[r2SCAN] Mn3Al2Ge (manganese aluminum germanide) [#12]: mass density = 5.82 g/cm³, decomposition energy ΔEd (compound minus competing phases) = 21 meV per atom, energy of cohesion = 3.70 eV/atom, N(EF) = 0.41 per eV per atom
[r2SCAN] TaMo3Ga2C2 (tantalum molybdenum gallium carbide) [#156]: net spin moment = 0.0 Bohr magnetons per atom
[r2SCAN] Ca2PrSi4 (calcium praseodymium silicide) [#71]: mass density = 3.55 g/cm³, decomposition energy ΔEd (compound minus competing phases) = 8 meV per atom, N(EF) = 0.38 per eV per atom
[r2SCAN] intermetallic BaPd4Tl2 [#140]: formation energy from the elements = -0.4 eV/atom
[r2SCAN+rVV10] Cs2HgGeTe4 [I-42m]: mean atomic volume = 38 Å^3/atom
[r2SCAN] ZrTaN2 (zirconium tantalum nitride) [#123]: net spin moment = 0.0 Bohr magnetons per atom
[r2SCAN] intermetallic Zr5Cd3 [#123]: formation energy from the elements = -0.1 eV/atom
[Boltzmann equation in r2SCAN] hexagonal perovskite Ba5Nb4O15: proportion of κL due to wave-like phonon tunnelling at 300 K (Boltzmann equation, r2SCAN) = 19.15 %, highest-to-lowest directional ratio of lattice thermal conductivity κl at 300 K obtained by solving the BTE with r2SCAN force constants = 1.43, 300 K lattice thermal conductivity (LTC) in the lowest-κ direction from r2SCAN Boltzmann transport calculations = 2.03 W/(m·K), r2SCAN BTE mode-averaged phonon linewidth normalized by frequency at 300 K = 2.75 %, r2SCAN direction-averaged lattice thermal conductivity κL at 300 K = 2.62 W/(m·K)